When Li1 Sb2 Se6 Tl3 (C2/m, no. 12) is calculated with r2SCAN+rVV10, the 450 nm reflectance is 49 %, the 550 nm reflectance is 49 %, the 633 nm reflectance is 44 % and the 650 nm reflectance is 43 %.
When F1 Fe1 O4 Se1 (C2/c, no. 15) is calculated with r2SCAN+U, the m$_{e}$* (19° from a*) is 3.3 m₀, the electron effective mass along b is 3.7 m₀ and the electron effective mass in a direction tilted 19 degrees from the c axis is 15 m₀.
We ran r2SCAN + SOC on In1 O4 Sb1 (Cmmm, no. 65) and found that its VB spin splitting is 0.00 meV, its linear spin-splitting coefficient for holes is 0.00 eV Å, its energy separation of the spin-split conduction bands is 0.00 meV and its coefficient α of the linear-in-k spin splitting in the conduction band is 0.00 eV Å.
When Cu2Cr3TaS8 (Pmma) is calculated with r²SCAN, the Cr spin moment magnitude (with SOC) is 2.74 μB.
We ran r²SCAN on Ga1 Nb1 O6 Sr2 (Fm-3m, no. 225) and found that its average Sr Bader charge is 1.64 e, its average Ga Bader charge is 2.04 e, its average Nb Bader charge is 2.84 e and its average O Bader charge is -1.36 e.
We ran r²SCAN on Cm$_{2}$H$_{4}$Se (R-3m, no. 166) and found that its total magnetic moment is 0.00 μB per formula unit.
We ran r2SCAN+rVV10 shifted to the HSE06 gap on Br3 Yb1 (R-3, no. 148) and found that its refractive index extrapolated to infinite wavelength is 1.98, its ε$_{∞}$ is 3.94, its index of refraction n for 589 nm light is 2.21, its Δn(λ → ∞) is 0.006, its optical birefringence at 589 nm is 0.008 and its E$_{onset}$ (direct absorption, α = 1/μm) is 2.53 eV.
When As2 Ni2 Y1 (I4/mmm, no. 139) is calculated with r²SCAN, the ω$_{p}$ is 4.25 eV, the root-mean-square Fermi velocity is 5.70 ×10⁵ m/s, the resistivity–mean free path product (ρλ) is 15.9 ×10⁻¹⁶ Ω m², the minimum plasma energy ħω_p is 4.06 eV, the maximum plasma frequency is 4.61 eV and the best-axis ρλ is 12.9 ×10⁻¹⁶ Ω m².